[PBE0] beta-Ga2O3, Zn_Ga–Zr_Ga pair: binding energy (positive means attraction) for Zn_Ga[0] + Zr_Ga[+] ⇌ (Zn_Ga-Zr_Ga)[+] = 0.18 eV, binding energy (positive means attraction) for Zn_Ga[−] + Zr_Ga[+] ⇌ (Zn_Ga-Zr_Ga)[0] = 0.56 eV
[r2SCAN meta-GGA] monoclinic InGaZnO4 (#10), Al_Zn–H_i pair, an ordered alloy: binding energy (positive means attraction) for Al_Zn[+] + H_i[+] ⇌ (Al_Zn-H_i)[2+] = -0.54 eV
[HSE06 hybrid DFT] α-quartz SiO2, Ga_Si–Li_i pair (remark: Ga_Si–Li_i can rearrange into a lower defect): binding energy (positive means attraction) for Ga_Si[0] + Li_i[+] ⇌ (Ga_Si-Li_i)[+] = 0.37 eV, binding energy (positive means attraction) for Ga_Si[−] + Li_i[+] ⇌ (Ga_Si-Li_i)[0] = 1.39 eV
[HSE06 hybrid DFT] zinc-blende InP (F-43m), N on P's site next to S on P's site: binding energy (positive means attraction) for N_P[0] + S_P[+] ⇌ (N_P-S_P)[+] = 0.02 eV